Computed values

* pristine Ir(111), Cl atom (bonded to Si, and to Ir of the surface; Cl-Si 2.18 Å, Cl-surface Ir 2.49 Å) of intact adsorbed SiHCl3, coverage 0.98 per nm²: r2SCAN on r2SCAN+rVV10 geometries (remark: partly dissociated, with a bond stretched by over 18%; at best metastable, as a reacted form is lower) ground-state q_Bader(Cl) -0.61 e, Cl Bader charge (core-hole state, incl. hole charge) -0.06 e, adsorbate's uptake of Bader electrons in response to core ionisation (overstates the charge transfer) 0.70
* reaction MoF* + H* → Mo* + HF* on Si-terminated hexagonal MoSi2(10-11): r2SCAN+rVV10//rev-vdW-DF2 (remark: this method puts whole depositions too far uphill) ΔE_rxn (species adsorbed separately) 2.49 eV
* orthorhombic Ru2Si (space group Pnma, #62): r²SCAN (remark: not checked against measurements) bulk ballistic G/A along [001] (T = 300 K) 0.542 ×10¹⁵ S/m²
* fluorine-passivated α-Al2O3(0001) with 15.3 fluorine atoms per nm², reaction Al* + 3 F* + 2 SiBr4(g) → Al vacancy + AlFBr2(g) + 2 SiFBr3(g) at a top Al atom (originally bonded to 3 O and 3 F), 1.37 nm² cell: r2SCAN+rVV10 (remark: this method missed its lab check on which materials etch) overall reaction energy, normalized per atom removed 4.20 eV
* amorphous Hf2Si2O5N2, reaction Hf-N + H2O → Hf-OH + H-N of one molecule with one Hf-N bond, at one 2.17 Å bond picked as typical, with the attacked Hf bonded to 3 N and 5 O, and the leaving N to 1 Si and 3 Hf at angles of 90°, 109° and 125° to the bond: transition-state theory on r2SCAN+rVV10 (remark: not checked against measurements; a learned potential made the glass; other bonds change too; may be several orders of magnitude too high; the search is unsure in glasses with a metal; the attacked bond doesn't fully break; a higher saddle may lie on the way; no tunnelling or back reaction) common logarithm of the rate constant in s⁻¹ at T = 25 °C, given a molecule neighboring the bond -1.3, decadic logarithm of the rate in s⁻¹, normalised per bond, with the dissolved molecules in equilibrium with 1 bar of gas at 25 °C -5.7
* ring-opening step cyclo[C(CHC)CHCHCHCH]* -> CHCHCHC(CH)CHC* on the Ru(0001) surface: r2SCAN+rVV10//rev-vdW-DF2 (remark: not checked against measurements) ΔE_rxn (species adsorbed separately) 0.22 eV
* substitutional Mo at the Al site 2.7 Å below the Al-terminated γ-TiAl(110) surface, indices of the four-atom cell: rev-vdW-DF2 vertical position of Mo above the clean surface's outermost atoms -2.75 Å, off-centre displacement of the molybdenum atom 0.01 Å, closest molybdenum–titanium contact distance 2.76 Å, closest molybdenum–aluminum contact distance 2.80 Å, partial charge on Mo from Bader analysis -1.47 e, maximum host-atom displacement Δr_max 0.09 Å
* bare Mo(110) surface, band of the in-plane vibration of H bonded to three Mo (mixed with the up-and-down vibration of H bonded to three Mo; 4 modes per cell) at the reacting site after the step H2 → H* + H* (H2 dissociates at a bond to H), 1.1 nm² cell: GGA-PBEsol (remark: such values missed their lab check in r2SCAN+rVV10; the product may have lower forms) intensity-weighted ⟨ν̃_harm⟩ 811 cm⁻¹
* amorphous HfO2 with 6.7 OH per nm², reaction HfCl4 → HfCl3* + Cl* at a full inhibitor layer of ethanol (bound by EtOH + OH* → C2H5O* + H2O; 5.9 per nm²), less one molecule per cell,, 1.19 nm² cell, gas at 10 Pa: transition-state theory on optB88-vdW//r2SCAN+rVV10 (remark: not checked against measurements; one patch of a glass that a learned potential made; the product can fall back, so it assumes a further step that takes 1 s; the top may be a constrained point on the way into the layer; with estimated vibrations) log10(net TOF / s⁻¹) at 150 °C, without competing reactions -5.8, log10(net TOF / s⁻¹) at 250 °C, without competing reactions -7.3, log10(net TOF / s⁻¹) at 350 °C, without competing reactions -8.2
* amorphous InGaZnO4 with a low mass density of 5.24 g cm⁻³, In atom (with a share of the trapped electrons; neighbours O at 2.11, 2.12, 2.15 and 2.42 Å; nearest metal Zn at 2.73 Å; 1.71 Å from the defect) at an O vacancy (charge 0; the missing O was bonded to 2 In and 2 Zn; nearest metals In at 1.7 Å, Zn at 1.9 Å, In at 2.1 Å, Zn at 2.1 Å and Ga at 3.4 Å): LAK ΔSCF on r2SCAN geometries (remark: not checked against measurements; a learned potential made the glass) indium 3d core-level binding energy minus its mean value in the film without defects -0.72 eV
* BN (space group F-43m), interstitial O, charge +1, 1 unpaired electron, no free-carrier scattering: PBEsol (partly with r2SCAN force constants) + T-matrix and Boltzmann transport (remark: the same calculation in r2SCAN missed its lab check on dopants that give free carriers; the defect's scattering is probably a little low; leaves out scattering by the defect's spin or reorientation; from a small supercell, whose images affect the defect strongly) defect density threshold for 10% suppression of κph at T = 300 K 6.6e+18 cm⁻³, defect density threshold for 50% suppression of κph at T = 300 K 1.1e+20 cm⁻³
* gaseous Ir(MeCp)(C2H4)2, name: bis(ethylene)(methylcyclopentadienyl)iridium: r2SCAN-D4//ωB97X-D3(BJ) (remark: not checked against measurements; the ion is at best metastable) EA_ad -0.41 eV, vertical detachment energy of the anion 0.37 eV
* an O vacancy near the interface of amorphous SiO2 on amorphous InGaZnO4 (model 2), 1.3 Å into the amorphous InGaZnO4 from interface 2, total charge +1, reaction: H in the O vacancy → the vacancy + H on a nearby anion: HISS (remark: one path at one site in one model; not checked against measurements) forward energy barrier 1.15 eV
* GaN(0001), with OH on three in four of the top Ga atoms and H2O on the rest, band of the O-H stretch of hydrogen-bonded OH2 bonded to Ga (the 4th highest in wavenumber of 5 such; 2 modes per cell), 1.0 nm² cell: GGA-PBEsol (remark: not checked against measurements; the slab has an unscreened polarization field) IR band intensity per simulation cell (electric field along the surface normal) 1.8 km/mol
* AlF2⁺ formation from gaseous AlF2I⁺ by neutral loss of I: ωB97M-V//ωB97X-D3(BJ) (remark: not checked against measurements) ΔE of dissociation at 0 K 1.91 eV
* bare Co(0001) surface, reaction Cl* + SiMe3* → SiMe3Cl (ligand's removal by a reducing agent's fragment; following SiMe3Cl → SiMe3* + Cl*; the grafted Si is bonded to three Co of the surface), 0.84 nm² cell: r2SCAN+rVV10 (remark: not checked against measurements) ΔE‡ 1.56 eV, reverse barrier height with respect to the products in their adsorbed state 0.53 eV, overall barrier height, largest energy difference between any state and a later, higher one, counting desorption 1.67 eV